formula & space group & system & method & surface formation energy [J m-2] \\
\hline
(110) TaW2Mo8 surface & C2/m & 4.1 Å thick & MACE-MPA-0 (machine-learned potential) & 3.03 \\